Calculated properties

| Compound | Symmetry | System | Functional | Remark | Result |
|---|---|---|---|---|---|
| ScCoRhSn | Pmmm, orthorhombic | - | WC | - | density of electronic states g(E) within roughly 0.4 eV on either side of the Fermi level 0.552 states/eV per atom; spin polarisation in the vicinity of the Fermi level 4.68 %; highest spin moment of any atom 0.814 Bohr magnetons |
| TiPdGe | P63mc | - | r2SCAN | - | lattice constant a 4.190 Å; c-axis length 6.313 Å; density 7.853 g/cm3; average nearest-neighbour interatomic distance 2.555 Å; minimum nearest-neighbour distance 2.498 Å |
| ordered GeS0.125Se0.625Te0.25 | Pm, monoclinic | Ga replacing Ge (site 6 of 8), 1 in 16 | r2SCAN+rVV10 | - | energy of substitution 0.16 eV |
| Ca3SnO | P4/mmm, tetragonal | - | r2SCAN | - | formation energy per atom -1.81 eV/atom |
| KCr3O8 | P-1, triclinic | - | r2SCAN | - | highest spin moment of any atom 2.382 Bohr magnetons |
| Ti2RuNiSb2 | I-42d, tetragonal | (110) slab, 6.3 Å film | HISS | - | computed energy gap 0.70 eV |
| AgCu5Zn4 | P4/mmm | (110) surface, 8.3 Å film | PBEsol | doubtful: the cells may differ in a second way, such as a distortion that only some of them made, so their differences needn't come from the stated change | surface formation energy 1.32 J/m2 |
| Ge3Si | P21/m | neutral Si-on-Ge antisite (site 1 of 3), under +2% of biaxial strain in the (001) plane ({10-10} on the underlying hexagonal axes), 32-atom cell, Ge-rich | PBEsol | - | defect formation enthalpy ΔHf -0.07 eV |
| cubic Laves phase TaCr2 | - | Bi replacing Cr, 1 in 16 | r2SCAN+rVV10 | - | density of electronic states g(E) within roughly 0.4 eV on either side of the Fermi level 0.853 states/eV per atom |
| La2Pd4P3 | I-4m2 | (100) surface, 6.2 Å film | PBEsol | - | computed energy gap 0.00 eV |
| ZrBrCl | R3m, rhombohedral | isolated sheet, 1 layer | BEEF-vdW | - | harmonic average of the effective mass of holes over crystal directions 0.476 m_0 |
| SbPS4 | C2221 | (110) surface, 5.4 Å film | HSE06 | - | electron affinity (EA) 3.35 eV |